As2BaO8Pt (C2/m, #12) by DFT-LDA => calculated max. energy gap near EF 1.439 eV, calculated energy of the lowest unoccupied state relative to the highest occupied state 1.439 eV
MnN3Sr3 (Cmcm, #63), point defect Zn(Mn), 1 in 4 by CAM-B3LYP => calculated max. energy gap near EF 4.068 eV, calculated energy of the lowest unoccupied state relative to the highest occupied state 4.068 eV, cell spin magnetic moment 3 μ_B, max. atomic spin moment ms 1.797 μ_B